Crystal & Symmetry & Case & Theory & Surface formation energy [J m⁻²] \\
\hline
orthorhombic ZrMoSi & Fmmm & (110) facet, 4.4 Å thick film & PET-OMat-S (machine-learned potential) & 1.85 \\